Calculated properties

With r2SCAN+rVV10, we obtain for P21/c GeS2(001) on I222 Ag2BaSnS4(010) an ideal work of separation of 0.23 J/m2, a d_min (film–substrate) of 3.22 Å and a dipole potential step across the interface of -0.18 eV.
With r2SCAN+rVV10, we obtain for cubic SrZrO3(110)/SnSe(100) (Pnma) an ideal work of separation of 0.62 J/m2, a d_min (film–substrate) of 2.14 Å and a dipole potential step across the interface of -0.58 eV.